Computed values

crystal, symmetry, case, method, remark, result
Hf1 N4 Sc3, "Cmmm, no. 65", "ε_[001] = -2%, uniaxial", MACE-MPA-0 (machine-learned potential), -, mean atomic volume 11.3 Å³ per atom
Cu4 Pd5, "I4/mmm, no. 139", (100) plane strained biaxially by -1%, PET-MAD-S 1.6 (machine-learned potential), -, mean atomic volume 13.4 Å³ per atom
Fe1 O4 Sb1, "I41md, no. 109", -, vdW-DF, -, highest spin moment of any atom 3.728 μB
Cs1 Mg1 Na1 Pb1, "Ama2, no. 40", "ε_[001] = +1.5%, uniaxial", GGA-PBEsol, -, elastic strain energy 0.557 meV/atom; uniaxial stress (tension positive) 0.298 GPa
Am1 Br1 O1, -, "nanosheet, +1.5% in-plane biaxial strain", r2SCAN meta-GGA, doubtful, density of electronic states g(E) within roughly 0.2 eV on either side of the Fermi level 0.464 states/eV per atom; spin polarization around the Fermi energy 100 %
TiSTe, P2/m, -, r2SCAN meta-GGA, doubtful: it includes the strain energy of another functional's geometry, formation energy -1.16 eV atom⁻¹
Cu4 Ge1 Hg2 S4 Se4 Si1, "P1, no. 1", "(010) in-plane biaxial strain of -2.4%, no out-of-plane cell relaxation", HSE06 hybrid DFT, -, average distance from each atom to its closest neighbor 2.274 Å; smallest first-neighbour distance of mercury 2.535 Å; longest center-to-vertex distance in the Hg coordination polyhedron 2.634 Å
Se6 Sn2 V1, "C2/m, no. 12", "ε_[010] = +3%, uniaxial", MS-PBEl, -, density of electronic states g(E) within roughly 0.2 eV on either side of the Fermi level 0.318 states/eV per atom; spin polarization around the Fermi energy 62.78 %; highest spin moment of any atom 1.529 μB